DFT results

- Ni2PdSn (Fm-3m, No. 225): DFT (PBEsol) mass per unit volume 10.48 g/cm³, average nearest-neighbor distance ⟨dNN⟩ 2.602 Å, lattice parameter along the a axis 6.010 Å, ⟨d⟩ from the Pd site to its 8 NNs 2.602 Å
- A-lanthanum(III) oxide: r2SCAN meta-GGA mass per unit volume 6.606 g/cm³, average nearest-neighbor distance ⟨dNN⟩ 2.435 Å, lattice parameter along the a axis 3.931 Å, c-axis lattice parameter 6.120 Å, ⟨d⟩ from the La site to its 4 NNs 2.385 Å; vs lab value: density = 6.51 g/cm³ (theoretical full density), a = 3.937, c = 6.13 Å (hexagonal)
- Au2TiMoO6 (P4/mmm, No. 123): DFT (PBE) mass per unit volume 8.685 g/cm³, average nearest-neighbor distance ⟨dNN⟩ 2.068 Å, lattice parameter along the a axis 3.917 Å, c-axis lattice parameter 7.898 Å, ⟨d⟩ from the Au site to its 12 NNs 2.788 Å
- NaCl-type neodymium monosulfide, uniaxial strain ε = -2.4% along [001]: DFT (PBE) mass per unit volume 6.173 g/cm³, average nearest-neighbor distance ⟨dNN⟩ 2.822 Å, smallest first-neighbour distance of neodymium 2.822 Å, maximum first-shell Nd–neighbour separation r_max 2.899 Å, mean strain normal to the load axis 0.245 %; vs lab value: unstrained NdS (cubic, Fm-3m): density = 6.24 g/cm³
- SiGe (P6_3/mmc, No. 194): DFT (PBE) mass per unit volume 4.558 g/cm³, average nearest-neighbor distance ⟨dNN⟩ 2.640 Å, lattice parameter along the a axis 3.812 Å, c-axis lattice parameter 5.833 Å, shortest distance between silicon and a neighbouring atom 2.640 Å
- MoPtS3Se (Pm, No. 6): r2SCAN+D3(BJ) mass per unit volume 6.786 g/cm³, average nearest-neighbor distance ⟨dNN⟩ 2.366 Å, lattice parameter along the a axis 5.842 Å, lattice parameter b 3.295 Å, c-axis lattice parameter 6.116 Å, β (conventional cell) 104.3 degrees
- In2Ga2N3F3 (R3, No. 146): DFT-LDA mass per unit volume 5.913 g/cm³, average nearest-neighbor distance ⟨dNN⟩ 1.959 Å, lattice parameter along the a axis 5.472 Å, c-axis lattice parameter 15.21 Å, ⟨d⟩ from the N site to its 4 NNs 2.026 Å
- LiAuSb (F-43m, No. 216), uniaxial strain ε = +3% along [110]: DFT-LDA mass per unit volume 8.762 g/cm³, average nearest-neighbor distance ⟨dNN⟩ 2.712 Å, smallest first-neighbour distance of antimony 2.711 Å, maximum first-shell Sb–neighbour separation r_max 2.726 Å, mean strain normal to the load axis -1.222 %